Calculated properties

GaS, sheet, -0.8% uniaxial strain in its plane, at right angles to a shortest lattice vector
functional: revPBE+D3(BJ)
electron affinity: 3.69 eV

ordered MgBr1.5Cl0.5, 2D sheet
functional: DFT (PBEsol)
electron affinity: 3.19 eV

ordered In0.5Ga0.5Se, 2D sheet, +3% biaxial strain in its plane
functional: BLYP
electron affinity: 4.97 eV

ordered W0.5Mo0.5S1.5Se0.5, 2D sheet, +1.6% uniaxial strain in its plane, at right angles to a shortest lattice vector, other dimensions held
functional: r2SCAN meta-GGA
remark: doubtful
electron affinity: 4.42 eV

ordered GaSe0.5S0.5, 2D sheet
functional: DFT (PBEsol)
remark: doubtful
electron affinity: 3.94 eV

ordered AlSe0.5S0.5, 2D sheet
functional: PBE+D3
electron affinity: 3.98 eV

SnMgO2, 2D sheet
functional: DFT (PBEsol)
remark: doubtful
electron affinity: 3.00 eV

MoSSe, 2D sheet, +1.5% biaxial strain in its plane
functional: DFT (PBEsol)
electron affinity: 4.18 eV

ZrSnS4, sheet
functional: r2SCAN meta-GGA
electron affinity: 6.25 eV

Sn2GeSe6, sheet
functional: DFT (PBE)
electron affinity: 5.40 eV

PtSe2, sheet
functional: DFT-LDA
electron affinity: 4.56 eV

MoS2, sheet, on the lattice of MoSe2
functional: DFT (PBEsol)
electron affinity: 4.82 eV

SnO2, 2D sheet
functional: DFT (PBEsol)
electron affinity: 5.57 eV

GeSc2Se2Te2, 2D sheet
functional: r2SCAN+rVV10
remark: doubtful
electron affinity: 5.93 eV

ordered Ti0.5Hf0.5SSe, 2D sheet
functional: r2SCAN meta-GGA
electron affinity: 5.57 eV

MnBi2Te4, 2D sheet
functional: r2SCAN meta-GGA
electron affinity: 4.00 eV

In2SeS, sheet, +2.4% uniaxial strain along a shortest lattice vector
functional: HSE06@PBE
remark: doubtful
electron affinity: 4.48 eV

MnBiSbSe4, 2D sheet
functional: WC
electron affinity: 4.54 eV

CdCl2, sheet, +2% uniaxial strain in its plane, at right angles to a shortest lattice vector
functional: DFT (PBE)
electron affinity: 4.20 eV

VSe2, 2D sheet, on the lattice of MoSe2
functional: HSE06 hybrid DFT
electron affinity: 5.13 eV

BiSbSe2Te, 2D sheet
functional: HSE06@PBE
electron affinity: 4.63 eV

Sb6STe8, sheet, +2.4% biaxial strain in its plane
functional: DFT (PBEsol)
electron affinity: 4.72 eV

AuBr, 2D sheet
functional: WC
electron affinity: 3.26 eV

Ga3P3H2, 2D sheet
functional: r2SCAN meta-GGA
remark: doubtful
electron affinity: 1.85 eV

HgBiSeS2, 2D sheet
functional: LAK
electron affinity: 4.11 eV

MoSe2, sheet, +3% biaxial strain in its plane
functional: DFT (PBEsol)
electron affinity: 4.23 eV

ScSbSeTe2, 2D sheet, +1% uniaxial strain along a shortest lattice vector
functional: HSE06 hybrid DFT
remark: doubtful
electron affinity: 5.00 eV

VOBr, 2D sheet
functional: HSE06 hybrid DFT
remark: doubtful: this k-mesh is coarse for a metal
electron affinity: 4.48 eV

ScBiSe2Te, sheet
functional: DFT (PBEsol)
remark: doubtful
electron affinity: 4.10 eV

CdGeBr6, 2D sheet
functional: HSE06 hybrid DFT
electron affinity: 5.06 eV

PbO, 2D sheet
functional: r2SCAN meta-GGA
electron affinity: 1.79 eV

ordered AsSbSe0.5S1.5Te, 2D sheet
functional: r2SCAN meta-GGA
remark: doubtful
electron affinity: 4.97 eV